First-principles data

At the DFT-r2SCAN level, Ga2Ge2O7 (P21/c) shows a net moment of 0.00 μB/atom. According to DFT-r2SCAN, VCr2AlB4 (Pmmm) has a net moment of 0.00 μB/atom. At the DFT-r2SCAN level, Y3AlO6 (Cmc21) shows a net moment of 0.00 μB/atom. According to DFT-r2SCAN, La4Pt3Te (Cmcm) has a net moment of 0.00 μB/atom. At the r²SCAN+rVV10 level, Na2AuSb2 (Cmcm) shows a net moment of 0.00 μB/atom. According to r²SCAN+rVV10, ScRe2O6 (P21/c) has a net moment of 0.00 μB/atom. At the DFT-r2SCAN level, VCrSi4 (P2) shows a net moment of 0.16 μB/atom. According to r²SCAN+rVV10, ordered Hg0.8Cd0.2Te0.8Se0.2 (I-4) has a net moment of 0.00 μB/atom. According to r²SCAN+rVV10, SnIrSe (P21/c) has a net moment of 0.00 μB/atom. At the DFT-r2SCAN level, In5Bi3 (I4/mcm) shows a net moment of 0.00 μB/atom. At the r²SCAN+rVV10 level, BaZnF4 (Cmc21) shows a net moment of 0.00 μB/atom. At the HSEsol level, RhBe16Sn7Ge8As32 (P2) shows a net moment of 0.00 μB/atom. At the r²SCAN+U level, Y3CuO6 (P-1) shows a net moment of 0.00 μB/atom. At the DFT-r2SCAN level, Sc4SiS2 (Cmcm) shows a net moment of 0.00 μB/atom. According to DFT-r2SCAN, CaZnSi2As4 (I-4) has a net moment of 0.00 μB/atom. At the r²SCAN+rVV10 level, Sc2Hf3Ge4 (P21/c) shows a net moment of 0.00 μB/atom.